According to HSE06-D3(BJ)//r²SCAN+rVV10 with a CCSD(T) cluster correction, the etch step (*O)3Si(OH) + H2O(g) + H2O(g) → (*O)2Si(OH)2 + *OH + H2O(g) (H2O breaking the Si-O back bond, with a second H2O as the proton's relay) on α-quartz SiO2(10-10) with 7.6 vicinal silanols per nm² (1.31 nm² cell) (remark: r2SCAN+rVV10 missed its lab check on barriers; a better way to the gas may need less; a lower path may exist) has an overall energy barrier (largest increase from any state to a subsequent one, including desorption) of 3.13 eV.

According to rev-vdW-DF2//r²SCAN+rVV10, the ligand transfer Cl* + SiI(CH3)3 → I* + SiCl(CH3)3, which hands I to a top Hf atom (originally bonded to 4 O and 3 Cl) on chlorinated monoclinic HfO2(-111), with 9.2 Cl per nm² (1.31 nm² cell) (remark: r2SCAN+rVV10 missed its lab check on barriers; a lower path may exist; includes a rearrangement after desorption; includes the strain of a crowded layer) has an overall barrier including desorption (largest rise from any state to a later one) of 2.00 eV.